Ba$_{4}$SrAu$_{2}$S$_{2}$O$_{6}$ in C2/m, No. 12 | MACE-MPA-0 (machine-learned potential) (remark: doubtful: the cell and its end members may not have kept one structure) | energy relative to the composition-weighted average of Ba$_{4}$SrAu$_{2}$O$_{8}$ and Ba$_{4}$SrAu$_{2}$S$_{8}$ in their I4/mmm forms 21.17 meV per atom